CuAu-ordered GaAlAs₂ (P4̄m2), Li atom occupying a Ga lattice site (Li(Ga)), atomically ordered alloy | r2SCAN | r_min(Li–As), charge state q = -1: 2.43 Å | displacement of Li from the lattice site in charge state -1: 0.02 Å | r_min(Li–As), charge state q = -2: 2.43 Å | displacement of Li from the lattice site in charge state -2: 0.03 Å